First-principles data

compound, system, theory, remark, oxygen-17 quadrupolar coupling C_Q [MHz]
underdense amorphous InGaZnO4 of density 4.75 g/cm³, "O atom (bonded to 2 Ga and 1 Zn; 2.93 Å from the defect) at interstitial H (charge -1; as H on metal; nearest metals Ga at 1.6 Å, In at 2.3 Å, Zn at 2.7 Å, Ga at 3.0 Å and Ga at 3.0 Å)", HSE06 on r²SCAN geometries, such values missed their lab check; a learned potential made the glass; usually not the lowest form at this charge; includes a lasting rearrangement of the glass, -5.79